formula; space group; method; result
trigonal KNaTeO3·3H2O; No. 159; r²SCAN; "density of states effective mass for electrons 3.0 m_e; effective conduction band density of states (300 K) 1.3e+20 cm^-3; CB1–CB2 separation 0.22 eV; effective mass of a hole (m*h) 4.1 m_e; valence-band density-of-states effective mass 9.6 m_e; valence band effective density of states Nv at room temperature 7.4e+20 cm^-3"
trigonal rubidium copper mercury fluoride (Rb3Cu2HgF9); No. 164; r²SCAN; D(EF) with spin-orbit interaction 0.13 per eV per atom
cubic rubidium potassium gadolinium chloride (Rb2KGdCl6); No. 225; r2SCAN+rVV10; "energy above the convex hull 72 meV per atom; E_coh per atom 3.91 eV atom⁻¹; D_calc 2.83 g cm⁻³"
tetragonal hafnium vanadium copper germanide (HfVCu2Ge4); No. 99; r²SCAN; "average QTAIM charge of Hf 1.54 e; average QTAIM charge of V 1.01 e; average QTAIM charge of Cu -0.13 e; average QTAIM charge of Ge -0.58 e"
monoclinic thallium uranium tin sulfide (Tl3USn2S6); No. 12; r2SCAN+rVV10; me* 4.50 m_e
orthorhombic NbPd5Pt6 intermetallic; No. 71; r²SCAN; "Drude plasma energy ħΩ_p 3.99 eV; rms electron group velocity at EF 2.88 ×10⁵ m/s; interconnect figure of merit ρλ 10.4 ×10⁻¹⁶ Ω m²; smallest intraband plasma frequency 3.86 eV; maximum plasma frequency 4.17 eV; resistivity scaling figure of merit ρλ for the best axis 9.14 ×10⁻¹⁶ Ω m²"
tetragonal Pb2CuO2Cl2; No. 139; r2SCAN+rVV10; me* in the ab plane 0.89 m_e
orthorhombic iron palladium oxide (Fe2PdO); No. 46; r²SCAN; D_calc 7.54 g cm⁻³